Simulation summary

1. intermetallic Fe$_2$Pt [#164]: WC DOS within ~0.2 eV of E$_F$ 1.213 states/eV per atom, degree of spin polarisation around E$_F$ -75.28 %, largest on-site spin moment 2.769 μ_B
2. Ge1 Si5 Ta3 [#5]: r²SCAN-L DOS within ~0.2 eV of E$_F$ 0.347 states/eV per atom
3. V3Co [Pm-3n], -1% uniaxial strain along [001]: r2SCAN DOS within ~0.2 eV of E$_F$ 0.643 states/eV per atom, E(ε) − E(0) 1.516 meV atom⁻¹, tension-positive uniaxial stress -3.973 GPa
4. Sr2Pd3CdBi4 [P-4m2]: HISS (remark: doubtful) DOS within ~0.2 eV of E$_F$ 0.287 states/eV per atom